Calculated properties

PBEsol predicts that a Pd$_{2}$CoIn(100) slab (space group I4/mmm) has a work function of 4.7 eV.
HSE06 gives Al$_{5}$GeV$_{3}$SiO$_{16}$ (space group P1) a largest atomic moment of 1.50 μB, a magnetisation of 0.00 T and a lead of parallel spins over the best other order of -16 meV per magnetic atom.
r2SCAN predicts that Ba$_{2}$SrFeN$_{3}$ (space group P6$_{1}$) has a formation energy of -0.8 eV/atom.
AFQMC on cohesion (with the RPA's size correction) predicts that TlAgMoS4 (space group I-4) has a cohesive energy by AFQMC of 3.81 eV per atom and a share of the cohesive energy that comes from correlation of 67 %.